DFT results

Formula & Symmetry & System & Method & Volume [Å³/atom] \\
\hline
Ni3Pd & Cmmm & at 8 GPa & MEAM (force field) & 11.7 \\
Ni2NH & P-4m2 & at 4 GPa & GGA-PBEsol & 7.9 \\